Q: What does GFN1-xTB (tight binding) give for In3AlN4 in Pm (-2% uniaxial strain along [100])?
A: The volume is 15.9 Å3/atom.

Q: What does rSCAN give for monoclinic Pb₃CdSe₄ in C2/m, monoclinic (remark: doubtful)?
A: The conduction-band effective mass is 0.20 m₀.

Q: What does r2SCAN give for rhombohedral IrCu₃ in R-3m, rhombohedral (remark: doubtful: it includes the strain energy of another functional's geometry)?
A: The heat of formation is 0.07 eV/atom.

Task: estimate the PBEsol result for L12 TiPd₃.
Answer: Fermi velocity averaged over the Fermi surface 2.539 10⁵ m/s

Q: What does SevenNet-0 (machine-learned potential) give for orthorhombic BaPd₂SbBi in Pmm2, orthorhombic ((001) biaxial strain, ε_∥ = +2.4%, ε_⊥ = 0)?
A: The strain energy is 13.24 meV atom⁻¹ and the average in-plane stress (tensile positive) is 3.286 GPa.

Task: estimate the PBEsol result for monoclinic Al₂Si₂O₇ in C2/c, monoclinic.
Answer: volume 10.6 Å3/atom

Task: estimate the LDA result for CaCu5-type YCu₅.
Answer: heat of formation -0.20 eV/atom

Task: estimate the HSE06@PBE result for orthorhombic LiAuS in Fddd, orthorhombic.
Answer: computed electronic band gap 2.13 eV

Q: What does PBEsol give for tetragonal Ti₂IrCu in P4/mmm, tetragonal?
A: The density is 10.25 g/cm^3, the average nearest-neighbor distance ⟨d_NN⟩ is 2.637 Å, the unit-cell parameter a is 2.987 Å, the lattice constant c is 6.385 Å and the mean distance d_avg of the 8 nearest atoms from the Ir site is 2.670 Å.

Task: estimate the r2SCAN result for monoclinic Co₃Ni₃Sn₄S₄ in Cm, monoclinic ((001) biaxial strain, ε_∥ = +1.6%, ε_⊥ = 0).
Answer: DOS within ~0.4 eV of E_F 0.599 states/eV per atom

Task: estimate the PET-OMat-S (machine-learned potential) result for orthorhombic GaIn₂AsSb₂ in Imm2, orthorhombic.
Answer: bulk modulus B 42 GPa

Q: What does LDA give for Cu2InGaO4 in P2/m (-3% uniaxial strain along [100])?
A: The volume is 11.7 Å3/atom.

Q: What does AM05 give for tetragonal Sr₂NbZrS₂O₄ in I4/m, tetragonal?
A: The heat of formation is -2.57 eV/atom.

Task: estimate the PBE+U result for tetragonal Rb₃PbMn₂F₉ in P4/mmm, tetragonal.
Answer: magnetic moment per atom 0.00 μB/atom

Task: estimate the PET-OMAD-S (machine-learned potential) result for rhombohedral Al₄HfZrC₅ in R3m, rhombohedral.
Answer: bulk modulus B 186 GPa

Task: estimate the RPBE result for rhombohedral PbNi₃SnS₂ in R-3m, rhombohedral (-1.2% biaxial strain parallel to (0001)).
Answer: volume 18.3 Å3/atom